Within PBE+SOC, cubic GaInSb2 in F-43m (remark: doubtful: it includes the strain energy of another functional's geometry) is found to have an energy relative to the P-4m2 ordering of 5.565 meV atom⁻¹.

Within optB88-vdW, orthorhombic PbSiGe2 in Ima2 (atomic ordering with C2 symmetry) (remark: doubtful: it includes the strain energy of another functional's geometry) is found to have an energy relative to the P-4m2 ordering of 9.660 meV atom⁻¹.

tetragonal Zr3HfO8 in I-42m was studied in r2SCAN meta-GGA (remark: doubtful: it includes the strain energy of another functional's geometry), where its energy relative to the P-4m2 ordering equals -0.407 meV atom⁻¹.

Within WC, cubic Ga2PAs in F-43m (remark: doubtful: it includes the strain energy of another functional's geometry) is found to have an energy relative to the P-4m2 ordering of 1.458 meV atom⁻¹.